Task: estimate the DFT-PBEsol result for Rb$_{2}$MoO$_{2}$S$_{2}$ in C2/c, No. 15.
Answer: ΔH$_{f}$ -1.56 eV per atom

Q: What does DFT-r2SCAN give for Ga$_{4}$AsSb$_{3}$ in Amm2, No. 38 (on the lattice of In4AsSb3)?
A: The avg. NN distance r$_{NN}$ is 2.735 Å and the average distance from the Ga site to its 4 nearest neighbors is 2.793 Å.

Task: estimate the DFT-PBEsol result for HgTlAs$_{3}$O$_{6}$ in R3, No. 146 (remark: without LO-TO splitting).
Answer: highest phonon wavenumber at q = 0 (without LO–TO splitting) 785 cm⁻¹

Q: What does PET-OMAD-S (machine-learned potential) give for Sr$_{2}$CaS$_{3}$ in P$\bar{3}$m1, No. 164?
A: The B$_{0}$ is 55 GPa.

Task: estimate the SevenNet-l3i5 (machine-learned potential) result for Pb$_{5}$SnS$_{4}$Se$_{2}$ in P$\bar{3}$m1, No. 164 (+1.2% biaxial strain in the (11-20) plane).
Answer: volume 28.1 Å³ per atom

Task: estimate the DFT-HSE06 result for V$_{3}$Mo$_{3}$Ge$_{2}$Si in P$\bar{6}$2m, No. 189.
Answer: ΔH$_{f}$ -0.33 eV per atom

Q: What does DFT-HSE06 give for YLuBiO$_{2}$ in I4mm, No. 107?
A: The calculated E$_{gap}$ is 0.00 eV.

Task: estimate the DFT-r2SCAN result for Hg7Se6Te in R3m (at 1.5 GPa) (remark: without LO-TO splitting).
Answer: highest phonon wavenumber at q = 0 (without LO–TO splitting) 182 cm⁻¹

Task: estimate the WC result for VPd in P4/mmm, No. 123.
Answer: density of electronic states g(E) within roughly 0.2 eV on either side of the Fermi level 0.929 states/eV per atom and mean Fermi speed 3.856 10⁵ m/s

Q: What does DFT-r2SCAN give for AgNi$_{4}$Sn in F$\bar{4}$3m, No. 216 (remark: without LO-TO splitting)?
A: The highest phonon wavenumber at q = 0 (without LO–TO splitting) is 351 cm⁻¹.

Task: estimate the SevenNet-0 (machine-learned potential) result for Sc2RuPd in P4/mmm (remark: without LO-TO splitting).
Answer: highest phonon wavenumber at q = 0 (without LO–TO splitting) 253 cm⁻¹

Q: What does DFT-HSE06 give for ZnCd4S4Te in I-4?
A: The calculated E$_{gap}$ is 2.00 eV.

Q: What does DFT-r2SCAN give for CsRb$_{4}$I$_{5}$ in Immm, No. 71?
A: The ΔH$_{f}$ is -1.86 eV per atom.

Q: What does DFT-r2SCAN give for BaRhIrGa$_{2}$ in I$\bar{4}$m2, No. 119?
A: The volume is 20.6 Å³ per atom.

Q: What does DFT-r2SCAN give for CsK$_{3}$NaH$_{5}$ in Cm, No. 8?
A: The volume is 23.1 Å³ per atom.

Task: estimate the PET-OMat-S (machine-learned potential) result for InGa5As6 in P31m.
Answer: polycrystalline longitudinal sound velocity 4.438 km/s, polycrystalline transverse sound velocity 2.575 km/s and Debye temperature derived from elastic moduli 291.9 K

Q: What does DFT (LDA) give for Mo$_{3}$Ru in Immm, No. 71?
A: The density of electronic states g(E) within roughly 0.2 eV on either side of the Fermi level is 0.970 states/eV per atom and the mean Fermi speed is 4.164 10⁵ m/s.

Q: What does DFT-r2SCAN give for ScSbSe in P4/nmm, No. 129 (+3% uniaxial strain along [001])?
A: The density of electronic states g(E) within roughly 0.2 eV on either side of the Fermi level is 0.413 states/eV per atom, the strain energy E$_{s}$ is 6.313 meV/atom and the axial stress under uniaxial loading (tensile positive) is 2.725 GPa.

Task: estimate the DFT-r2SCAN result for RbScGeBr2Cl4 in C2.
Answer: highest Γ-point phonon frequency of the simulation cell 302.0 cm⁻¹ and mixing energy relative to RbScGeCl$_{6}$ and RbScGeBr$_{6}$ in the P312 structure -2.560 meV/atom

Task: estimate the DFT-r2SCAN result for Na$_{2}$MgSnSe$_{4}$ in I$\bar{4}$, No. 82.
Answer: direction-averaged hole mass m$_{h}$ (harmonic mean) 0.650 m_0

Q: What does PET-OMat-S (machine-learned potential) give for K3VSe4 in I-43m?
A: The ΔH$_{f}$ is -1.03 eV per atom.

Task: estimate the DFT-PBEsol result for VWRhPt in Pmmm, No. 47 (+1.5% shear strain between [100] and [001]).
Answer: calculated E$_{gap}$ 0.00 eV

Q: What does rev-vdW-DF2 give for SbSeI in P3m1, No. 156 (remark: doubtful)?
A: The c-axis lattice thermal conductivity at room temperature is 0.830 W m-1 K-1.

Task: estimate the r2SCAN+D3(BJ)-ATM result for ScAl$_{2}$F$_{9}$ in P$\bar{3}$m1, No. 164.
Answer: highest Γ-point phonon frequency of the simulation cell 743.0 cm⁻¹ and mixing energy relative to AlF$_{3}$ and ScF$_{3}$ in the Pm$\bar{3}$m structure 5.183 meV/atom

Q: What does DFT-r2SCAN give for CdHg$_{2}$Mg$_{2}$Te$_{5}$ in R3m, No. 160?
A: The volume is 34.8 Å³ per atom.

Q: What does DFT-PBEsol give for LuMoO4Cl in P-1 (+1% biaxial strain in the (001) plane)?
A: The static dielectric constant ε$_{0}$ is 9.7.

Q: What does DFT-PBEsol give for LiMg2AlSe4 in I-4?
A: The volume is 24.4 Å³ per atom.

Q: What does DFT-PBEsol give for AlGa2PBi2 in I-4m2 (remark: without LO-TO splitting)?
A: The highest phonon wavenumber at q = 0 (without LO–TO splitting) is 322 cm⁻¹.

Task: estimate the DFT-PBEsol result for double perovskite Sr2AlTaO6 in Fm-3m (at 2.5 GPa).
Answer: VRH Poisson's ratio 0.245, polycrystalline longitudinal sound velocity 7.189 km/s, polycrystalline transverse sound velocity 4.179 km/s and Debye temperature derived from elastic moduli 609.7 K

Q: What does DFT-PBEsol give for Zr6PtBiSb in P-6?
A: The ΔH$_{f}$ is -0.68 eV per atom.

Task: estimate the Stillinger-Weber (force field) result for Cd$_{2}$Zn$_{3}$Se$_{3}$Te$_{2}$ in R3m, No. 160 (+0.5% biaxial strain in the (11-20) plane).
Answer: min. optical phonon freq. at Γ (imag. as negative) 34.37 cm⁻¹

Task: estimate the DFT-HSE06 result for Si$_{4}$C$_{3}$Ge in I$\bar{4}$2m, No. 121 (+1% uniaxial strain along [110]).
Answer: lattice constant a 4.680 Å, cell parameter along the c axis 9.164 Å, D$_{calc}$ 3.657 g cm⁻³, avg. NN distance r$_{NN}$ 1.965 Å, d$_{min}$(Si–first shell) 1.909 Å and distance from silicon to the furthest atom in its first coordination sphere 1.972 Å